Computed values

We ran PET-OMat-S+D3(BJ) (machine-learned potential) on a neutral S vacancy (site 1 of 3) in ZrSnS3Se [P3m1] (24-atom cell, from the pure elements) and found that its formation enthalpy is 1.9 eV.
When neutral S<sub>Cu</sub> in SrCu<sub>2</sub>S<sub>2</sub> [I4/mmm, tetragonal] (45-atom cell, from the pure elements) is calculated with PBEsol, the formation enthalpy is 1.8 eV.
When neutral V<sub>Se</sub> in Pb<sub>3</sub>S<sub>2</sub>Se [P-3m1, trigonal] (36-atom cell, from the pure elements) is calculated with SevenNet-0 (machine-learned potential), the formation enthalpy is 1.3 eV.
We ran LDA on neutral V<sub>Mg</sub> in CdI2-type MgI<sub>2</sub> (27-atom cell, I-rich) (remark: doubtful: it includes the strain energy of another functional's geometry) and found that its formation enthalpy is -0.1 eV.
We ran SCAN on a neutral O vacancy (site 3 of 3) in GeSi3O8 [C2/m] (36-atom cell, from the pure elements) (remark: doubtful: it includes the strain energy of another functional's geometry) and found that its formation enthalpy is 5.8 eV.
We ran PBE on neutral V<sub>Te</sub> (site 1 of 4) in In<sub>2</sub>Te<sub>3</sub> [Immm, orthorhombic] (30-atom cell, In-rich) and found that its formation enthalpy is 0.4 eV.
When neutral Sb<sub>Ga</sub> in GaBSb<sub>2</sub> [P-4m2, tetragonal] (64-atom cell, from the pure elements) is calculated with r2SCAN+D3(BJ) (remark: doubtful: it includes the strain energy of another functional's geometry), the formation enthalpy is 2.0 eV.
When neutral Zn<sub>Mg</sub> in ordered Mg<sub>0.25</sub>Zn<sub>0.75</sub>O [R3m, rhombohedral] (32-atom cell, from the pure elements) is calculated with PBE, the formation enthalpy is 2.4 eV.
When neutral H<sub>i</sub> in B3 TiC (32-atom cell, Ti-rich) is calculated with MACE-MPA-0 (machine-learned potential), the formation enthalpy is -0.3 eV.
We ran PET-OMat-S (machine-learned potential) on neutral Ni<sub>Si</sub> in orthorhombic Ni<sub>2</sub>Si (24-atom cell, Ni-rich) and found that its formation enthalpy is 0.1 eV.
When neutral V<sub>Ti</sub> in ordered BaZr<sub>0.5</sub>Ti<sub>0.5</sub>O<sub>3</sub> [Fm-3m, cubic] (40-atom cell, from the pure elements) is calculated with MACE-MPA-0 (machine-learned potential), the formation enthalpy is 14.7 eV.
We ran MACE-MPA-0 (machine-learned potential) on neutral Mo<sub>Nb</sub> in NbMoAl<sub>10</sub> [R-3, rhombohedral] (48-atom cell, from the pure elements) and found that its formation enthalpy is 0.1 eV.
When neutral Si<sub>C</sub> (site 8 of 8) in MoSi<sub>3</sub>C<sub>4</sub> [Cm, monoclinic] (32-atom cell, from the pure elements) is calculated with LDA (remark: doubtful: it includes the strain energy of another functional's geometry), the formation enthalpy is 2.3 eV.
When neutral Sn<sub>Ge</sub> (site 1 of 3) in ordered Sn<sub>0.5</sub>Ge<sub>1.5</sub>SiN<sub>4</sub> [Pm, monoclinic] (42-atom cell, from the pure elements) is calculated with LDA (remark: doubtful: it includes the strain energy of another functional's geometry), the formation enthalpy is 0.7 eV.
We ran PBEsol on a neutral Si vacancy in SnSiO4 [P-421m] (24-atom cell, from the pure elements) and found that its formation enthalpy is 13.9 eV.
We ran LDA on neutral Ge<sub>Te</sub> (next to 3 Sc) in Ge<sub>2</sub>Sc<sub>2</sub>Te<sub>5</sub> [P-3m1, trigonal] (36-atom cell, from the pure elements) (remark: doubtful: it includes the strain energy of another functional's geometry) and found that its formation enthalpy is 3.2 eV.